Simulation summary

At the r2SCAN+rVV10 level, polar orthorhombic (Pca21) Hf0.5Zr0.5O2 with Al on 6.25% of the cation sites and compensating vacancies on 1.56% of the O sites ((001) epitaxial film, -1% biaxial strain, alloy modeled by one Hf15Zr15Al2O63 SQS) (remark: not checked against measurements) shows a mean strain-clamped static permittivity, electronic plus ionic of 24.5, a static dielectric constant normal to the film at fixed strain of 29.4, a mean optical dielectric constant of 4.80, an ε_a at fixed strain (static, long axis) of 20.0, an ε_22(0), electronic plus ionic, at fixed strain of 24.0 and a static dielectric tensor component ε_33 at fixed strain, with 3 along the polar axis c of 29.4.
According to ωB97M-V//ωB97X-D3(BJ), the gas-phase dissociation BCl2(OMe)⁺ → BCl2⁺ + OCH3 (remark: not checked against measurements) has a ΔE_diss(0 K) of 2.10 eV.